Calculated properties

Task: estimate the ωB97M-V//r2SCAN+rVV10 result for the reaction O-H* + O-Hf(NEtMe)3* → (O)2Hf(NEtMe)2* + HNEtMe (later ligand exchange; following O-H* + Hf(NEtMe)4 → O-Hf(NEtMe)3* + HNEtMe; the grafted Hf is bonded to two O and one OH of the surface) on a-HfO2 with 6.7 OH/nm² (1.19 nm² surface cell) (remark: not checked against measurements; one patch of a glass that a learned potential made; other bonds change too).
Answer: energy of reaction to the separated products 1.08 eV and desorption energy E_des (gaseous product) 1.14 eV

Q: What does RPBE//rev-vdW-DF2 give for the reaction Cu(hfac)2* → Cu(hfac)* + hfac* on Al-terminated θ-CuAl2(001) precovered with 1.1 hfac per nm² (1.83 nm² cell, hfac: hexafluoroacetylacetonate) (remark: the layer rearranges into a higher form than its reference, and a lower one may exist; only an estimate, as no saddle converged)?
A: The E_a,app (from the gas-phase reactant) is -1.56 eV and the ΔE_TS relative to the clean surface (gas-phase reference for both) is 1.43 eV.

Task: estimate the r2SCAN+rVV10 result for the reaction Hf(NMe2)4 → Hf(NMe2)3* + NMe2* (Hf(NMe2)4 = tetrakis(dimethylamido)hafnium) on Mo(110) surface covered by half a monolayer of oxygen on triply coordinated sites in a (2×1) pattern (1.12 nm² supercell) (remark: this method missed its lab check on barriers; from a constrained structure, not a true saddle; the adsorbed molecule has a nearly broken bond).
Answer: activation energy E_a referenced to the adsorbed state 3.60 eV

Q: What does optB88-vdW//r2SCAN+rVV10 give for the reaction O-H* + RuCp2 → O-Ru(C5H5)* + CpH (RuCp2 = bis(cyclopentadienyl)ruthenium) at a full inhibitor layer of (dimethylamino)trimethylsilane (bound by SiMe3(NMe2) + H* → SiC3H9* + C2H7N; 2.8 per nm²), less one molecule per cell, on amorphous SiO2 with 4.1 OH per nm² (1.45 nm² cell) (remark: not checked against measurements; one patch of a glass that a learned potential made; the slab has a lower form)?
A: The transition-state level, with the zero of energy at the separated reactants is 1.26 eV, the activation energy E_a referenced to the adsorbed state is 2.16 eV, the ΔE_TS, inhibited minus uninhibited surface, each at its best site is 1.01 eV, the ΔE_rxn (separated reactants → adsorbed products) is 0.23 eV and the energy of the separated products relative to the separated reactants is 1.83 eV.

Task: estimate the LAK ΔSCF on r2SCAN geometries result for an O atom (of a hydroxyl; neighbours In at 2.19 Å (which has 6 O), In at 2.20 Å (6 O), Zn at 2.27 Å (4 O); H at 0.981 Å; 0.98 Å from the defect) at interstitial H (charge +1; as a hydroxyl; nearest metals In at 2.6 Å, In at 2.6 Å, Zn at 2.8 Å, Ga at 3.0 Å and Ga at 3.0 Å) in amorphous InGaZnO4 of low density (5.53 g/cm³) (remark: a learned potential made the glass; without the cell's charged background, about 0.2 eV higher per unit of positive charge).
Answer: O 1s core-level binding energy shift relative to the O average in the defect-free film 1.92 eV

Task: estimate the r2SCAN+rVV10 result for the noncentrosymmetric orthorhombic Pca2₁ polymorph of ZrO2 (ε_biax = 0%, (001) film, monodomain, axes: 1 long, 3 along P (P = 0 in fluorite)) (remark: not checked against measurements).
Answer: piezoelectric stress coefficient e33 -1.66 C/m², piezoelectric stress coefficient e31 -1.67 C/m², piezoelectric stress coefficient e32 -1.91 C/m², piezoelectric stress coefficient e15 -0.26 C/m² and piezoelectric stress coefficient e24 0.73 C/m²

Task: estimate the ωB97M-V//ωB97X-D3(BJ) result for the gas-phase ion-pair formation e⁻ + InMeF2 → InF2⁻ + CH3⁺ + e⁻ (remark: not checked against measurements).
Answer: thermodynamic threshold energy at 0 K 9.32 eV

Q: What does rev-vdW-DF2//r2SCAN+rVV10 give for the reaction Ti(NMe2)4 → Ti(NMe2)3* + NMe2* (Ti(NMe2)4 = tetrakis(dimethylamido)titanium) at a full inhibitor layer of (dimethylamino)trimethylsilane (bound by SiMe3(NMe2) → SiC5H14N* + ½ H2; 1.9 per nm²) on pristine Ru(0001) (1.57 nm² supercell) (remark: not checked against measurements; the inhibitors move aside, over an unknown barrier)?
A: The ΔE_rxn (separated reactants → adsorbed products) is 0.22 eV.

Task: estimate the rev-vdW-DF2 result for the reaction AlCl3F* → AlCl2F* + Cl* on Al-terminated Al3Ta(110) (remark: this method missed its lab check).
Answer: energy barrier for the surface reaction from the adsorbed initial state 0.02 eV

Q: What does ωB97M-V//ωB97X-D3(BJ) give for the unimolecular decomposition RhOBr2⁻ → O⁻ + RhBr2 in vacuum (remark: not checked against measurements; unsure, as CCSD(T) disagrees)?
A: The 0 K dissociation energy is 5.42 eV.

Task: estimate the r2SCAN+rVV10 result for the reaction Al* + Hacnac(g) → Al(acnac)* + H* (on O) (acnac = 4-iminopent-2-en-2-olate) at a top Al atom (originally bonded to 3 O) on bare alpha-Al2O3(0001) (1.37 nm² surface cell) (remark: not checked against measurements).
Answer: ΔE of ligand uptake -3.13 eV

Q: What does r2SCAN+rVV10 give for one Ag atom on free-standing monolayer h-BN with a single B vacancy (remark: this method missed its lab check)?
A: The binding energy at the most stable site, relative to the free atom (positive = bound) is 3.80 eV, the transition-state energy for penetration relative to the free atom is -2.50 eV, the adsorption energy at the most stable site relative to bulk Ag, negative if more stable than the bulk is -0.63 eV, the saddle-point energy for Ag permeation through the sheet, relative to bulk Ag is 0.66 eV, the energy of the most strongly bound site measured from the adatom state on the pristine sheet is -3.50 eV and the energy at the through-sheet saddle point with respect to an adatom on the defect-free sheet is -2.21 eV.

Task: estimate the PBEsol result for a 3-atom ruthenium nucleus on the clean ZrN(100) surface (non-reacted adsorption configuration) (remark: the same calculation in r2SCAN+rVV10 missed its lab check).
Answer: energy of the heaped or upright form less the flat-lying form 1.13 eV

Q: What does LC-ωPBE-D3(BJ)/SMD//B3LYP-D4 with no outer waters give for the aqueous conversion of [LaF2(H2O)6]⁺ (dodecahedral, singlet) to [LaF2(H2O)5]⁺ (capped trigonal prismatic, singlet) (reaction balanced with liquid water) (remark: not checked against measurements)?
A: The standard free energy change ΔG° at 25 °C is -3.7 kJ/mol.

Q: What does LAK with a full core hole on r2SCAN geometries give for an O atom (neighbours Zn at 1.90 Å (which has 4 O), Zn at 1.91 Å (4 O), In at 2.00 Å (4 O); 3.73 Å from the defect) at an O vacancy (charge +2; the missing O was bonded to 1 Ga and 2 Zn; nearest metals Ga at 1.8 Å, Zn at 2.6 Å, Zn at 3.0 Å, Zn at 3.3 Å and Zn at 3.5 Å) in amorphous In-Ga-Zn oxide (In:Ga:Zn = 1:3:6) (1 eV broadening, energy scale calibrated to ZnO's measured peak) (remark: not checked against measurements; a learned potential made the glass; includes a lasting rearrangement of the glass)?
A: The O K-edge absorption intensity at the top of peak 1 of 3 (as a cross section) is 1.04 Mb, the σ_peak (O K-edge, 2nd of 3 peaks) is 0.41 Mb and the photoabsorption cross-section σ at the 3rd of 3 O K-edge peaks is 0.38 Mb.

Task: estimate the B2GP-PLYP-D3(BJ)//ωB97X-D3(BJ) result for gaseous ZrClI (name: chloroiodozirconium) (remark: not checked against measurements; probably a little low, as the bonds to iodine come out too short).
Answer: vertical electron affinity 1.38 eV